Calculated properties

1. TaRuAs (F-43m): r2SCAN meta-GGA static dielectric constant κ 29.0
2. CuCoZr2 (#225): r2SCAN meta-GGA mean atomic volume 17.0 Å^3/atom